polar orthorhombic HfO2 (space group 29) with cation-site Gd at 12.5% and compensating O vacancies on 3.12% of the O sublattice (epitaxial constraint: polar phase (001), biaxial strain -2%, orientation of lowest energy for this phase, 1 SQS, Hf28Gd4O62) was studied in r2SCAN+rVV10, where its effective coordination number of Gd equals 6.8, its mean bond length of Gd equals 2.314 Å, its effective coordination number of Hf equals 6.5, its mean bond length of Hf equals 2.119 Å, its effective coordination number of O equals 3.3 and its mean bond length of O equals 2.133 Å.
Within r2SCAN+rVV10, Gd-doped Pbcn Hf0.75Zr0.25O2 (6.25 cat.% Gd) with compensating O vacancies on 1.56% of O sites (σ = 0, single SQS configuration, Hf23Zr7Gd2O63) is found to have an effective coordination number of Gd of 5.4, a mean bond length of Gd of 2.244 Å, an effective coordination number of Hf of 5.7, a mean bond length of Hf of 2.078 Å, an effective coordination number of Zr of 5.7 and a mean bond length of Zr of 2.093 Å.